Simulation summary

r²SCAN predicts that Ag2HgSiSe2S2 [No. 5] has a formation energy from the elements of -0.37 eV per atom. r²SCAN predicts that Sr3GaRhO6 [No. 167] has a highest polar longitudinal optical phonon frequency of 640 cm^-1. r²SCAN gives Cs2AuH5 [No. 107] a Cs-projected ⟨ωph⟩ of 51 cm^-1, an Au-projected ⟨ωph⟩ of 70 cm^-1 and a H-projected ⟨ωph⟩ of 987 cm^-1. HSE06+SOC gives La2OTe2 [No. 72] a conductivity-to-relaxation-time ratio (undoped, c direction, 300 K) of 1.8e-05 ×10¹⁸ per Ω m s, a conductivity-to-relaxation-time ratio (undoped, c direction, 600 K) of 0.014 ×10¹⁸ per Ω m s and a conductivity-to-relaxation-time ratio (undoped, c direction, 900 K) of 0.17 ×10¹⁸ per Ω m s. r²SCAN+SOC predicts that ZrTi2Ni9 [No. 166] (remark: The undoped crystal's own electrons and holes change the coefficient by 10 μV/K or more up to 10²¹ per cm³ at 300 K, up to 10²¹ at 600 K and up to 10²¹ at 900 K, and the second set's often at heavier doping and lower temperature too. Those values, of which some even have their sign reversed, hang on the overlap, and on giving electrons and holes the same relaxation time. HSE06 gives these bands no gap) has an undoped electrical conductivity over relaxation time along the a axis at room temperature of 71 ×10¹⁸ per Ω m s, an undoped electrical conductivity over relaxation time along the a axis at 600 K of 74 ×10¹⁸ per Ω m s, an undoped electrical conductivity over relaxation time along the a axis at 900 K of 79 ×10¹⁸ per Ω m s, a conductivity-to-relaxation-time ratio (undoped, c direction, 300 K) of 100 ×10¹⁸ per Ω m s, a conductivity-to-relaxation-time ratio (undoped, c direction, 600 K) of 99 ×10¹⁸ per Ω m s and a conductivity-to-relaxation-time ratio (undoped, c direction, 900 K) of 100 ×10¹⁸ per Ω m s. r²SCAN+rVV10 predicts that Ag2SiSe3 [No. 36] (remark: without LO-TO splitting) has a top zone-centre optical mode of 457 cm^-1. r²SCAN+SOC gives electrons in HoAs [Fm-3m] (remark: The undoped crystal's own electrons and holes change the coefficient by 10 μV/K or more up to 10²⁰ per cm³ at 300 K, up to 10²¹ at 600 K and up to 10²¹ at 900 K, and the second set's often at heavier doping and lower temperature too. Those values hang on the overlap, and on giving electrons and holes the same relaxation time. r2SCAN can close a real gap. In the DFT code and without spin-orbit coupling, HSE06 gives these bands no gap) a S at carrier concentration 1e+18 cm⁻³ and T = 600 K of -14 μV K⁻¹, a S at carrier concentration 1e+19 cm⁻³ and T = 600 K of -14 μV K⁻¹, a S at carrier concentration 1e+20 cm⁻³ and T = 600 K of -16 μV K⁻¹ and a S at carrier concentration 1e+21 cm⁻³ and T = 600 K of -24 μV K⁻¹. r²SCAN predicts that Cu2ZnSiTeSe3 [No. 8] has a largest longitudinal component of the piezoelectric stress tensor in any direction of 0.05 C/m2, a maximum longitudinal piezoelectric strain coefficient of 0.7 pC/N, a maximum shear piezoelectric response d_shear of 1.4 pC/N, a magnitude of the piezoelectric charge constant under hydrostatic pressure of 0.4 pC/N, a maximum longitudinal piezoelectric voltage coefficient g33* of 7.2 mV m/N and a highest electromechanical coupling constant K² (thickness mode) of 0.0 %. r²SCAN+rVV10 predicts that Na6SnCl8 [No. 225] (remark: without LO-TO splitting) has a top zone-centre optical mode of 220 cm^-1. r²SCAN gives BiMg2IrO8 [No. 65] (at a temperature of 300 K) an intragranular κ_lat along the a axis (grain size 100 nm) of 6.3 W m-1 K-1, a lattice thermal conductivity κL of an individual 100 nm crystallite along the b axis of 5.0 W m-1 K-1 and a lattice thermal conductivity along the c axis within a single 100 nm grain of 11 W m-1 K-1. r²SCAN predicts that La2AgCuO2Te2 [No. 115] has a position of the strongest infrared absorption band of 273 cm^-1, an absolute infrared intensity of the most intense band of 3076 km/mol, a total integrated IR intensity of 5787 km/mol and a highest polar longitudinal optical phonon frequency of 504 cm^-1. r²SCAN+U predicts that Sr3Mn2TiO9 [No. 164] (remark: without LO-TO splitting) has a top zone-centre optical mode of 815 cm^-1. r²SCAN+rVV10 predicts that Nb4SiTe4 [No. 55] (at a temperature of 300 K) has a 50% quantile of the κL-weighted phonon frequency distribution for a 100 nm grain size of 45 cm^-1 and a 90% quantile of the κL-weighted phonon frequency distribution for a 100 nm grain size of 232 cm^-1. r²SCAN+U predicts that Sr3AcMn2O8 [No. 38] (remark: without LO-TO splitting) has a top zone-centre optical mode of 571 cm^-1. r²SCAN and r²SCAN+rVV10 predicts that Sr4CaTe5 [I4/mmm] has a highest polar longitudinal optical phonon frequency of 194 cm^-1. r²SCAN gives Cd3Al2Si3O12 garnet a Cd-projected ⟨ωph⟩ of 135 cm^-1, an Al-projected ⟨ωph⟩ of 403 cm^-1, a Si-projected ⟨ωph⟩ of 575 cm^-1 and an O-projected ⟨ωph⟩ of 507 cm^-1. r²SCAN+rVV10 gives Hg3AsSe4I [No. 186] (at a temperature of 300 K) a 50% thermal conductivity accumulation frequency of 18 cm^-1 and a 90% thermal conductivity accumulation frequency of 39 cm^-1. HSE06+SOC gives electron carriers in AgBi2Se3Cl [No. 11] a largest ratio of power factor to scattering time at room temperature with a thermopower of at least 100 μV/K in magnitude of 6.9 ×10¹⁰ W/(m K² s). r²SCAN+rVV10 predicts that Sr3P2S8 [R-3c] has a u_rms,∥c(Sr, 298 K) of 0.124 Å, a √⟨u_⊥c²⟩ of Sr at 298 K of 0.138 Å, a u_rms,∥c(P, 298 K) of 0.115 Å, a √⟨u_⊥c²⟩ of P at 298 K of 0.127 Å, a u_rms,∥c(S, 298 K) of 0.131 Å and a √⟨u_⊥c²⟩ of S at 298 K of 0.139 Å. GGA-PBEsol gives D023 MnPd3 an a-axis resistivity at room temperature of 12 μΩ cm and an electrical resistivity along the c axis at room temperature of 55 μΩ cm. r²SCAN predicts that ordered Hg0.25Cd0.75S [No. 215] has a hole Fröhlich coupling constant of 1.5 and an electron Fröhlich coupling constant of 0.60. r²SCAN+U predicts that CrWO4 [No. 65] has an upper limit of the phonon spectrum of 838 cm^-1, a centroid of the phonon DOS of 407 cm^-1, a Debye temp. (from avg. phonon frequency) of 781 K, a largest phonon DOS gap of 0 cm^-1, a zero-point energy (ZPE) of 75.7 meV/atom and a cv at 298 K of 0.359 J/g·K. r²SCAN+rVV10 predicts that NaGdSe2 [No. 166] (at a temperature of 300 K) has a 50% quantile of the κL-weighted phonon frequency distribution for a 100 nm grain size of 70 cm^-1 and a 90% quantile of the κL-weighted phonon frequency distribution for a 100 nm grain size of 140 cm^-1. r²SCAN+rVV10 predicts that Cd4TeSe3 [Pmm2] (at 300 K) has a heat-carrier mean free path (median) of 98 nm, a median group velocity of heat-carrying phonons of 1.7 km s⁻¹ and a thermal-conductivity-weighted median phonon lifetime of 54 ps. r²SCAN predicts that PrInO3 [Pnma] (at 300 K) has a heat-carrier mean free path (median) of 36 nm, a median group velocity of heat-carrying phonons of 2.7 km s⁻¹ and a thermal-conductivity-weighted median phonon lifetime of 13 ps. r²SCAN predicts that Mg4B6O13 [No. 217] (remark: signs depend on the cell's orientation) has an electronic contribution to the Pockels coefficient r41 of -0.56 pm/V. HSE06+SOC predicts that electron carriers in Zr2TiPd4Sb4 [No. 121] has a S at carrier concentration 1e+18 cm⁻³ and T = 600 K of -629 μV K⁻¹, a S at carrier concentration 1e+19 cm⁻³ and T = 600 K of -438 μV K⁻¹, a S at carrier concentration 1e+20 cm⁻³ and T = 600 K of -258 μV K⁻¹ and a S at carrier concentration 1e+21 cm⁻³ and T = 600 K of -118 μV K⁻¹. r²SCAN predicts that Na2Cu(OH)4 [No. 33] has an average self-force constant of Na of 62 N/m, an average self-force constant of Cu of 236 N/m, an average self-force constant of O of 357 N/m and an average self-force constant of H of 278 N/m. r²SCAN+rVV10 predicts that CsGdSiS4 [No. 19] (at a temperature of 300 K) has a third-order force as a percentage of the second-order force for classical thermal displacements of 17, a four-phonon scattering as a percentage of all scattering of heat-carrying phonons of 10 and a tunnelling contribution as a percentage of thermal conductivity of 10. r²SCAN+SOC gives Cu2MgTiSe4 [I-42m] (remark: The undoped crystal's own electrons and holes change the coefficient by 10 μV/K or more up to 10¹⁸ per cm³ at 600 K and up to 10¹⁹ at 900 K, and the second set's often at heavier doping and lower temperature too. Those values hang on the gap, and on giving electrons and holes the same relaxation time. r2SCAN usually makes a gap too narrow. HSE06 gives these bands a gap of 1.71 eV) a σ/τ at zero doping and T = 600 K of 0.0021 ×10¹⁸ per Ω m s and a σ/τ at zero doping and T = 900 K of 0.064 ×10¹⁸ per Ω m s. r²SCAN gives MgCr2SnSe6 [No. 146] (at a temperature of 600 K) a lattice thermal conductivity (kL) of 2.2 W m-1 K-1, a κL (isotopically pure) of 2.2 W m-1 K-1, a lattice thermal conductivity at a grain size of 100 nm of 1.6 W m-1 K-1, a lattice thermal diffusivity αL of 1.2 mm²/s, an isochoric heat capacity per unit volume of 1.84 MJ/(m³ K) and a heat-capacity-weighted anharmonic phonon linewidth as a percentage of frequency of 2.7. r²SCAN+SOC predicts that holes in double perovskite LiBa2ReO6 [Fm-3m] has a (S²σ/τ)_max at room temperature of 37 ×10¹⁰ W/(m K² s), a (S²σ/τ)_max at T = 600 K of 57 ×10¹⁰ W/(m K² s) and a (S²σ/τ)_max at T = 900 K of 62 ×10¹⁰ W/(m K² s).